We ran r2SCAN on tetragonal HfPd9Sb2 [P4/mmm, #123] and found that its nearest neighbours (Hf–Pd) is 2.80 Å, its nearest neighbours (Pd–Pd) is 2.80 Å and its nearest neighbours (Pd–Sb) is 2.82 Å.
We ran r2SCAN on tetragonal Ca2Pt4CuP3 [P-4m2, #115] and found that its nearest neighbours (Pt–P) is 2.29 Å, its nearest neighbours (Pt–Cu) is 2.45 Å and its nearest neighbours (Ca–Cu) is 3.15 Å.